Calculated properties

| crystal | symmetry | system | method | remark | result |
|---|---|---|---|---|---|
| Ni₂CuAl₄ | R3m | - | TM | - | mean density of states in a window of roughly ±0.4 eV centred on E_F 0.483 states/eV per atom |
| Zr₂BiO₂ | I4/mmm | - | DFT (PBEsol) | doubtful: it relaxed to a cell whose proportions differ from the given one's by over 8% | volume per atom 15.9 Å3/atom |
| Sr₄Pd₆Cu₂SnSb₇ | P1 | close dopant pair | HSE06 hybrid DFT | - | mean density of states in a window of roughly ±0.4 eV centred on E_F 0.344 states/eV per atom |
| GaAl₄As₄Sb | C2 | - | mBJ | - | direction-averaged hole mass m_h (harmonic mean) 0.301 mₑ |
| (100) V₂Ni₃ surface | Cmcm | 19.0 Å thick | DFT (PBEsol) | - | electron work function 4.92 eV |
| Sc₂AuAg₃ | P4mm | Ga substitutional on Au, substitution level 1/4 | DFT (PBEsol) | doubtful | substitution energy E_sub 0.62 eV |
| (010) ZrPdGe surface | P2₁/m | 7.9 Å thick | r²SCAN+SOC | - | electron work function 4.32 eV |
| ordered Sr₀.₅Ca₀.₅Ga₂ | F-43m | - | v2-sregTM | - | mean density of states in a window of roughly ±0.4 eV centred on E_F 0.459 states/eV per atom |
| NbV₃O₈ | C2/m | - | DFT (PBEsol) | doubtful | volume per atom 12.1 Å3/atom |
| La₁₀Ge₃As₃ | P31m | neutral La-site vacancy (next to 3 As, 3 Ge and 8 La), cell size N_atoms = 48 | HISS | - | mean density of states in a window of roughly ±0.4 eV centred on E_F 0.705 states/eV per atom |
| AgS₂ | Fmmm | Cu substitutional on Ag, substitution level 1/10 | r2SCAN meta-GGA | doubtful: it includes the strain energy of another functional's geometry | substitution energy E_sub -0.22 eV |
| SnWMoSe₅S | Cm | - | SOGGA | doubtful: it includes the strain energy of another functional's geometry | heat of formation -0.41 eV atom⁻¹ |
| InGaZnO₄ | R3m | - | DFT (PBEsol) | - | heat of formation -1.73 eV atom⁻¹ |
| (100) ordered CdS₀.₂Se₀.₈ surface | I-4 | 9.5 Å thick | HISS | - | conduction band minimum below the vacuum level 4.45 eV |
| HfSnSe₂Te₂ | P3m1 | - | rev-vdW-DF2 | - | mean density of states in a window of roughly ±0.4 eV centred on E_F 0.310 states/eV per atom |
| PtPd₂Te₃Se₃ | R3 | two-dimensional (2D) nanosheet, 2 ML | DFT-LDA | - | computed VBM–CBM gap 0.00 eV |
| Ta₅Cu₄Ge₄ | P-1 | Zr substitutional on Ta (11-fold site), substitution level 1/10 | DFT (PBEsol) | - | substitution energy E_sub -1.02 eV |
| (001) TiTa₅W₆ surface | Immm | 6.8 Å thick | r2SCAN meta-GGA | - | E_surf 3.09 J/m2 |
| (10-10) FePt₃ surface | P6₃/mmc | 9.5 Å thick | MACE-MPA-0 (machine-learned potential) | - | E_surf 1.75 J/m2 |
| (100) Ti₅Si surface | Cmmm | 9.8 Å thick | r²SCAN+rVV10 | - | electron work function 4.02 eV |
| IrP₂ | P2₁/c | Sb substitutional on P (site 2 of 2), 12.5% Sb-doped | r2SCAN meta-GGA | - | a 5.898 angstrom; unit cell dimension b 5.922 angstrom; lattice constant c 5.979 angstrom; ⟨d⟩ from the doped site to its 4 NNs 2.513 angstrom; relative change in volume per atom 5.970 % |
| Ru₂OsP₁₂ | P1 | - | r2SCAN meta-GGA | - | heat of formation -0.51 eV atom⁻¹ |
| Fr₂WOCl₅ | I4mm | - | HSE06 hybrid DFT | - | mean density of states in a window of roughly ±0.4 eV centred on E_F 0.291 states/eV per atom |
| SrCa₂Al | P4mm | - | DFT (PBEsol) | - | heat of formation -0.08 eV atom⁻¹ |